Computed values

r2SCAN+rVV10 predicts that potassium indium gallium iodide (K₂In₃GaI₆) (C2/m) has a shortest Ga–I distance of 3.28 angstrom, a shortest In–I distance of 3.42 angstrom and a shortest K–I distance of 3.44 angstrom.
DFT-r2SCAN predicts that strontium gold germanide (SrAu₂Ge) (Cmcm) has a λ_dip (reflectance) of 650 nm and a reflectance at the dip minimum of 45 %.
DFT-r2SCAN gives YB₂C₂ (P4/mbm) a density of states at the Fermi level of 0.18 per eV per atom.
r2SCAN shifted to the HSE06 gap predicts that CuCmOS (P4/nmm) has a n(E ⊥ c) at 589 nm of 2.84 and a c-axis refractive index at 589 nm of 2.70.